First-principles data

compound  space group  system  theory  remark  energy of the lowest plasmon for the best-conducting or the mean polarisation [eV]
GaSn9  I-4  wavelength: 633, thickness: 10  r2SCAN, for the best-conducting or the mean polarisation  -  0.75
iron indium tin oxide (FeInSn2O6)  R3, #146  -  r2SCAN, for the best-conducting or the mean polarisation  -  1.74
indium hafnium sulfide (In6HfS8)  Fm-3m, #225  -  r2SCAN+rVV10, for the best-conducting or the mean polarisation  -  1.69
barium zirconium tungsten oxide (Ba2ZrWO6)  Fm-3m, #225  -  r2SCAN, for the best-conducting or the mean polarisation  -  0.83
calcium lanthanum oxide (Ca3LaO4)  I4132, #214  -  r2SCAN, for the best-conducting or the mean polarisation  -  1.97
C40 TiSi2  P6222  -  r2SCAN, for the best-conducting or the mean polarisation  above a zero of ε1 at 1.62 eV that is too damped to count  19.35
intermetallic Mg4Pd3Cu  Im-3m, #229  -  r2SCAN, for the best-conducting or the mean polarisation  above a zero of ε1 at 7.19 eV that is too damped to count  12.17
bismuth gallium oxide (BiGaO2)  R-3m, #166  -  r2SCAN, for the best-conducting or the mean polarisation  above a zero of ε1 at 5.46 eV that is too damped to count  12.32
Cs9AuO  Cmmm  wavelength: 633, thickness: 10  r2SCAN, for the best-conducting or the mean polarisation  -  2.05
LaTe3 (lanthanum tritelluride)  Cmcm, #63  -  r2SCAN, for the best-conducting or the mean polarisation  above a zero of ε1 at 2.58 eV that is too damped to count  15.12
Pd2Cu5Be5  P4/nmm  wavelength: 532, thickness: 10  PBEsol, for the best-conducting or the mean polarisation  above a zero of ε1 at 3.89 eV that is too damped to count  15.53
Mg3NbN3F  Pm-3m  -  r2SCAN, for the best-conducting or the mean polarisation  -  1.93
calcium titanium tantalum nitride (Ca6Ti3Ta5N14)  R-3m, #166  -  r2SCAN, for the best-conducting or the mean polarisation  -  1.95
intermetallic Y5Ru2Bi  I4/mcm, #140  -  r2SCAN, for the best-conducting or the mean polarisation  above a zero of ε1 at 1.15 eV that is too damped to count  12.17
lanthanum niobium tungsten oxide (La4Nb4W5O27)  P-3c1, #165  wavelength: 633, thickness: 10  r2SCAN, for the best-conducting or the mean polarisation  -  2.21
indium gallium oxide (In2GaO4)  Fd-3m, #227  -  r2SCAN, for the best-conducting or the mean polarisation  -  1.97